crystal, space group, case, method, remark, surface energy [J/m²]
Tl₂RuCl₂Br₄, "C2/m, #12", "(001) facet, t_film = 11.7 Å", HISS, doubtful: it includes the strain energy of another functional's geometry, 0.0
double perovskite Sr₂LuBiO₆, -, "(010) facet, t_film = 8.9 Å", r2SCAN, -, 1.3
MgLa2SnO6, R-3, "(11-20) surface, 8.5 Å film", PBEsol, -, 1.1
BaMg₂Ge₂, "I4/mmm, #139", "(100) facet, t_film = 4.6 Å", HSE03+SOC, doubtful: it includes the strain energy of another functional's geometry, 0.8
caesium hexafluoroplatinate(IV), "P-3m1, #164", "(11-20) facet, t_film = 6.2 Å", PBEsol, -, 0.3
K₄BeP₂, "R-3m, #166", "(11-20) facet, t_film = 8.3 Å", PBEsol, -, 0.4
Ba₂Ag₂S₂Se, "C2/m, #12", "(001) facet, t_film = 17.8 Å", PBEsol, -, 0.3
lead(IV) oxide, "Pnma, #62", "(100) facet, t_film = 16.3 Å", PBEsol+D3(BJ), doubtful: it includes the strain energy of another functional's geometry, 0.9